HSE06 ΔSCF on r2SCAN+rVV10 geometries gives a C atom (in a molecule with no bond to the surface; bonded to 2 C and Si) of intact adsorbed SiPh(OMe)3 on amorphous SiO2 with 4.1 Si-CH3 per nm² (coverage 0.69 per nm²) (remark: its lab check passed, but had no case like this; one small patch, and a learned potential made the glass) a binding energy E_b of the carbon 1s level with respect to the vacuum level of the surface without adsorbates (calibrated to one measured line) of 288.78 eV.